Simulation summary

Task: estimate the SCAN result for half-Heusler NiPbTi.
Answer: theoretical energy gap 0.45 eV

Q: What does Stillinger-Weber (force field) give for Cd5S2SeTe2 (space group Cm, no. 8)?
A: The Hill-averaged shear modulus GH is 27.49 GPa, the E_VRH is 69.80 GPa, the Poisson's ratio from the Hill-averaged bulk and shear moduli is 0.270, the longitudinal sound velocity vl (polycrystalline) is 3.967 km/s, the isotropic aggregate VS is 2.228 km/s and the Debye temperature from elastic constants is 240.8 K.

Task: estimate the LAK result for HgMg5S4Se2 (space group P3m1, no. 156) (-4.5% equibiaxial strain in (11-20), other strain components zero).
Answer: hole eff. mass (directional harmonic avg.) 0.580 m_e and optical transition energy (median) 7.500 eV

Q: What does HSE06 give for ZnHg2SSe2 (space group Cmc21) (remark: doubtful: it includes the strain energy of another functional's geometry)?
A: The E_f is -0.47 eV per atom.

Q: What does vdW-DF-cx give for Sr4PBiSe (space group I4mm)?
A: The E_f is -1.18 eV per atom.

Task: estimate the r²SCAN result for NbSbTe (space group P4/nmm, no. 129).
Answer: E_f -0.02 eV per atom

Task: estimate the r²SCAN result for AgCu (space group P21/m, no. 11).
Answer: average volume per atom 14.4 Å3/atom

Task: estimate the PET-OMat-S (machine-learned potential) result for La2Pd4CuGa3 (space group P-4m2).
Answer: B0 95 GPa

Q: What does vdW-DF-cx give for Au2InSn (space group P4/mmm, no. 123) (using the Au2AgSn cell parameters) (remark: doubtful)?
A: The average vF is 9.874 10⁵ m/s.

Q: What does r²SCAN give for Mn3MoO6 (space group R-3)?
A: The energy at which optical absorption first reaches 10 per micrometre is 0.599 eV and the refractive index n (λ = 193 nm) is 2.122.

Task: estimate the PBEsol result for Br6GaTi (space group R-3, no. 148).
Answer: B0 26 GPa

Q: What does r²SCAN give for Cu8NbTi (space group P4/m, no. 83)?
A: The E_f is 0.02 eV per atom.

Q: What does PBEsol give for BaCaO6Ru2 (space group Pmn21, no. 31) (at a pressure of 7.5 GPa)?
A: The average volume per atom is 11.5 Å3/atom.

Task: estimate the r²SCANh result for C3Ga5N (space group P63mc, no. 186) (using the Al5C3N cell parameters).
Answer: theoretical lowest direct bandgap 1.635 eV

Q: What does vdW-DF-cx give for Fe3CoNi12 (space group P4/mmm)?
A: The magnetization M is 1.11 μB per atom.

Task: estimate the r²SCAN+rVV10 result for HfMoO9Ti (space group P4mm, no. 99).
Answer: electronic density of states near the Fermi level (within about 0.4 eV) 0.381 states/eV per atom, spin polarisation of the electronic states near the Fermi level -90.51 % and maximum site-projected spin moment 0.841 μ_B

Task: estimate the SG4 result for NO2Tl (space group P3121, no. 152) (-2.4% biaxial strain parallel to (0001)).
Answer: average volume per atom 15.9 Å3/atom

Q: What does MN12-SX give for BrIO4Sr2Y2 (space group P4mm, no. 99)?
A: The theoretical energy gap is 3.48 eV.

Q: What does PBEsol give for Mg4S2SeTe (space group P3m1, no. 156) (+2% biaxial strain parallel to (0001)) (remark: without LO-TO splitting)?
A: The highest Γ-point phonon frequency is 349 1/cm.

Task: estimate the PET-OMat-S (machine-learned potential) result for Mn2Ni3Pd2 (space group C2/m, no. 12) (remark: without LO-TO splitting).
Answer: highest Γ-point phonon frequency 265 1/cm

Task: estimate the TM result for AsInK (space group C2/m, no. 12) (using the RbInAs cell parameters).
Answer: hole eff. mass (directional harmonic avg.) 0.676 m_e

Q: What does PBEsol give for AsBaSn (space group P21/m, no. 11) (remark: doubtful: it relaxed to a cell whose proportions differ from the given one's by over 8%)?
A: The E_f is -0.65 eV per atom.

Q: What does PBEsol give for RuFe2ZnC (space group P4/mmm) (at 5 GPa)?
A: The volume change is -2.075 %.

Task: estimate the mBEEF result for Al2IrMg4Pt (space group P-6m2, no. 187) (at a pressure of 2 GPa).
Answer: electronic density of states near the Fermi level (within about 0.2 eV) 0.419 states/eV per atom